r²SCAN gives NbRhIn (space group P6₃/mmc, no. 194) a mean Bader charge on niobium atoms of 0.87 e, a mean Bader charge on rhodium atoms of -1.04 e and a mean Bader charge on indium atoms of 0.17 e. r²SCAN predicts that La₃In₃Al₂ (space group Cmcm, no. 63) has an intraband plasma frequency of 1.66 eV, a v_F,rms of 3.03 ×10⁵ m/s, a ρ_0 × λ of 58.1 ×10⁻¹⁶ Ω m², an ω_p,min of 1.30 eV, a max. plasma freq. of 1.96 eV and a ρ_0λ along the best axis of 43.4 ×10⁻¹⁶ Ω m². r2SCAN+rVV10 gives C₁₆H₂₈O₂S₂Si₄ (space group P-1, no. 2) a calculated minimum direct band gap of 4.02 eV. r2SCAN+U gives Li₂Mn₃Cl₈ (space group Cmce, no. 64) an energy above the convex hull of 14 meV/atom and a crystal density of 2.64 g/cm³.